## cubic PrN [Fm-3m]
DFT-PBE results
magnetic moment per atom: 1.0 μB/atom

## beta-Si3N4 [P63/m], +1% uniaxial strain along [0001]
GFN1-xTB (tight binding) results
strain-induced change in total energy: 1.128 meV per atom
uniaxial stress (+ tensile, − compressive): 3.182 GPa

## tetragonal Cu2ZnSnO4 [P4mm]
r2SCAN+D3(BJ) results
average DOS within approximately ±0.2 eV of the Fermi level: 0.251 states/eV per atom

## trigonal NiMo2 [P-3m1]
DFT-PBEsol results
ΔEf: 0.3 eV per atom